Calculated properties

rev-vdW-DF2 predicts that bond cleavage in Mo(NH3)F4* yielding Mo(NH2)F4* and H* on the Mo/N-terminated (001) facet of β-phase Mo2N (remark: this method puts whole depositions too far uphill) has a reaction energy with each species adsorbed separately of -0.46 eV. RPBE//rev-vdW-DF2 predicts that the reaction Mo(OH)F4* → MoOF4* + H* on Mo(110) (remark: this method puts whole depositions too far uphill) has a reaction energy with each species adsorbed separately of -0.66 eV. rev-vdW-DF2//r²SCAN+rVV10 gives the reaction [C4H9S]* + Ru(EtCp)2 → EtCp* + [C4H9S]Ru(EtCp) (Ru(EtCp)2 = bis(ethylcyclopentadienyl)ruthenium) at a full inhibitor layer of butanethiol (bound by BuSH → C4H9S* + ½ H2; 6.1 per nm²), less one molecule per cell, on bare copper(111) (in-plane cell area 1.48 nm²) (remark: not checked against measurements) a reaction energy including product desorption, relative to the separated reactants of 2.68 eV. RPBE//rev-vdW-DF2 predicts that the reaction Al(CH3CH(CH2)CH3)(Cp)* → Al(Cp)* + CH3CH(CH2)CH3* on Al-terminated RuAl(100) (remark: this method puts whole depositions too far uphill) has a reaction energy with each species adsorbed separately of -0.16 eV. r²SCAN+rVV10//rev-vdW-DF2 gives the elementary step MoO2Cl2* → MoO2Cl* + Cl* on the Si termination of tetragonal MoSi2(112) at 12.1 nm⁻² O precoverage (slab cell with a surface area of 1.24 nm²) (remark: this method puts whole depositions too far uphill; the surface itself rearranges; an adsorbed state may be short-lived; it may split as it lands; the layer rearranges into a higher form than its reference, and a lower one may exist; the layer has a lower arrangement that the search missed; may include a further rebuilding of the surface) a reaction energy with each species adsorbed separately of -0.08 eV. optB88-vdW//rev-vdW-DF2 predicts that the dissociation of adsorbed CH3CH2OH into adsorbed CH3CHOH and H on W(110) (remark: not checked against measurements) has a reaction energy with each species adsorbed separately of -0.41 eV. rev-vdW-DF2//r²SCAN+rVV10 predicts that the reaction O-H* + Hf(OtBu)4 → O-Hf(OtBu)3* + tBuOH (Hf(OtBu)4 = tetrakis(tert-butoxo)hafnium) on β-Si3N4(0001) with 6.0 OH and 6.0 NH per nm² (1.50 nm² cell) (remark: not checked against measurements; the slab has a lower form) has an adsorbed-product state energy with respect to the isolated reactants of -1.27 eV, a reaction energy including product desorption, relative to the separated reactants of -0.78 eV and a gaseous product desorption energy of 0.49 eV. r²SCAN+rVV10 gives the reaction [C6H5N]H* + Hf(NMe2)4 → [C6H5N]Hf(NMe2)3* + HNMe2 (Hf(NMe2)4 = tetrakis(dimethylamido)hafnium) at a full inhibitor layer of aniline (bound by aniline + OH* → C6H6N* + H2O; 4.3 per nm²) on a-InGaZnO4 with a surface OH coverage of 6.9 per nm² (in-plane cell area 1.16 nm²) (remark: not checked against measurements; one patch of a glass that a learned potential made; the slab has a lower form) a reaction energy including product desorption, relative to the separated reactants of 2.08 eV. optB88-vdW//rev-vdW-DF2 predicts that the reaction SiBrI2* → SiI2* + Br* on Si-terminated TaSi2(10-12) (remark: not checked against measurements) has a reaction energy with each species adsorbed separately of -0.22 eV. r²SCAN+rVV10//rev-vdW-DF2 predicts that SiOCH(CH2N(CH3)2)(CH3)* + Cl* formation from SiClOCH(CH2N(CH3)2)(CH3)* on (100)-oriented, nickel-terminated δ-Ni2Si (axes chosen so that b < a < c) (remark: not checked against measurements) has a reaction energy with each species adsorbed separately of -0.20 eV. optB88-vdW//rev-vdW-DF2 predicts that the reaction Ta(N(CH3)2)(NH2)* + H* → Ta(NH2)* + HN(CH3)2* on N-terminated ε-TaN(10-11) (remark: this method puts whole depositions too far uphill) has a reaction energy with each species adsorbed separately of 1.09 eV. ωB97M-V//r²SCAN+rVV10 predicts that the ligand transfer F* + BCl3 → Cl* + BFCl2, which hands Cl to a top Ga atom (originally bonded to 5 F) on GaF3(01-12) at its fivefold site (2.01 nm² cell) (remark: not checked against measurements; the ligand ends on another atom) has a reaction energy at infinite separation of both reactants and products of -0.87 eV and an energy change on desorption of the gaseous product of 0.20 eV. optB88-vdW//r²SCAN+rVV10 predicts that the reaction SiMe3(NMe2) → SiMe3* + NMe2* (SiMe3(NMe2) = (dimethylamino)trimethylsilane) on bare WC(0001), ending in W (in-plane cell area 0.88 nm²) (remark: not checked against measurements) has an adsorbed-product state energy with respect to the isolated reactants (with annealing of the surface) of -2.00 eV. rev-vdW-DF2 predicts that acac* + CH3OH* → Hacac* + CH3O* on Pt(111) (Hacac: acetylacetone (enol), acac: acetylacetonate) (remark: not checked against measurements) has a reaction energy with each species adsorbed separately of 0.20 eV. optB88-vdW//r²SCAN+rVV10 predicts that the reaction RuCp2 → C10H9Ru* + H* (by C-H scission; RuCp2 = bis(cyclopentadienyl)ruthenium) at a full inhibitor layer of ethanol (bound by EtOH → C2H5O* + ½ H2; 5.7 per nm²) on bare ruthenium(0001) (in-plane cell area 1.57 nm²) (remark: not checked against measurements; the inhibitors move aside, over an unknown barrier) has an adsorbed-product state energy with respect to the isolated reactants of 0.31 eV. optB88-vdW//rev-vdW-DF2 predicts that the reaction Al(CH2CHCH2)(N(CH3)2)2* → Al(N(CH3)2)2* + CH2CHCH2* on Al/Rh-terminated RhAl(110) (remark: this method puts whole depositions too far uphill) has a reaction energy with each species adsorbed separately of -0.26 eV. RPBE//rev-vdW-DF2 predicts that the reaction SiCl3CH2CHCH2* → SiCl2CH2CHCH2* + Cl* on Si-terminated CoSi2(111) (remark: not checked against measurements) has a reaction energy with each species adsorbed separately of -0.58 eV. RPBE//rev-vdW-DF2 predicts that the reaction CH4* → CH3* + H* on Al-terminated θ-CuAl2(001) precovered with 8.2 CH3 per nm² (1.46 nm² cell) (remark: not checked against measurements; the surface itself rearranges; the layer rearranges into a higher form than its reference, and a lower one may exist) has a reaction energy with each species adsorbed separately of 1.92 eV. ωB97M-V//r²SCAN+rVV10 gives the reaction [C7H17NO2Si]H* + Ru(EtCp)2 → [C7H17NO2Si]Ru(EtCp)* + EtCpH (Ru(EtCp)2 = bis(ethylcyclopentadienyl)ruthenium) at a full inhibitor layer of (3-aminopropyl)triethoxysilane (bound by APTES + H* → SiC7H18NO2* + C2H6O; 1.4 per nm²), less one molecule per cell, on a-SiO2 with a surface OH coverage of 4.1 per nm² (in-plane cell area 1.45 nm²) (remark: not checked against measurements; one patch of a glass that a learned potential made; other bonds change too; the slab has a lower form) an adsorbed-product state energy with respect to the isolated reactants of 0.65 eV. r²SCAN+rVV10//rev-vdW-DF2 gives the reaction CO2* → CO* + O* on Rh(111) precovered with 6.0 O per nm² (1.01 nm² cell) (remark: not checked against measurements; the slab's lower magnetic state isn't used) a reaction energy with each species adsorbed separately of -0.23 eV. optB88-vdW//r²SCAN+rVV10 predicts that the reaction [C4H12NSi]H* + MoO2Cl2 → [C4H12NSi]MoO2Cl* + HCl at a full inhibitor layer of bis(dimethylamino)dimethylsilane (bound by SiMe2(NMe2)2 + 2 H* → SiC4H13N* + C2H7N; 2.0 per nm²) on amorphous WO3 with 4.1 OH per nm² (a model of tungsten's native oxide) (1.46 nm² cell) (remark: not checked against measurements; a product has no bond to the surface, and might desorb; one patch of a glass that a learned potential made; other bonds change too; the reference layer relaxed to a lower form) has an adsorbed-product state energy with respect to the isolated reactants of -0.59 eV and a reaction energy including product desorption, relative to the separated reactants of -0.17 eV. r²SCAN+rVV10 gives the reaction O-H* + HfCp(NMe2)3 → O-Hf(C5H5)(NMe2)2* + HNMe2 (HfCp(NMe2)3 = (cyclopentadienyl)tris(dimethylamido)hafnium) at a full inhibitor layer of butanoic acid (bound by nPrCOOH + OH* → C4H7O2* + H2O; 5.0 per nm²), less one molecule per cell, on a-HfO2 with a surface OH coverage of 6.7 per nm² (in-plane cell area 1.19 nm²) (remark: not checked against measurements; a surface atom is drawn up, over an unknown barrier; one patch of a glass that a learned potential made) an adsorbed-product state energy with respect to the isolated reactants of -0.08 eV and a reaction energy including product desorption, relative to the separated reactants of -0.02 eV. r²SCAN+rVV10//rev-vdW-DF2 gives the reaction Co(EtCp)2* → Co(cyclo[C(CHCH3)CHCHCHCH])(EtCp)* + H* on Co(0001) (remark: this method puts whole depositions too far uphill; its magnetic state may differ from rev-vdW-DF2's) a reaction energy with each species adsorbed separately of -1.07 eV. r²SCAN+rVV10 gives the reaction Mo(CO)6 → Mo(CO)5* + CO at a full inhibitor layer of trichloro(propyl)silane (bound by Si(nPr)Cl3 + H* → SiC3H7Cl2* + HCl; 2.7 per nm²) on a-Al2O3 with a surface OH coverage of 7.2 per nm² (in-plane cell area 1.11 nm²) (remark: not checked against measurements; one patch of a glass that a learned potential made; the slab has a lower form) an adsorbed-product state energy with respect to the isolated reactants of 2.43 eV and a reaction energy including product desorption, relative to the separated reactants of 2.59 eV.